crystal & case & functional & remark & result \\
\hline
the gas-phase reaction Al(C2H5)2(dmap) → Al(CH3N(CH3)CHCH(CH3)O)(C2H5) + C2H6 & dmap: 1-dimethylamino-2-propoxide & r2SCAN-D4//PBE0-D3(BJ) & not checked against measurements & ΔrH(298 K) 152.8 kJ mol⁻¹ \\
the aqueous reaction CH3C(O)OOH + Si(OH)3(SiH3) → CH3COOH + Si(OH)3(OSiH3) & undissociated molecules at 1 mol/L in pure water, no explicit solvent & PBE0-D3(BJ)/SMD//B3LYP-D4 & checked against only a few measurements & ΔG at 25 °C -522.1 kJ mol⁻¹ \\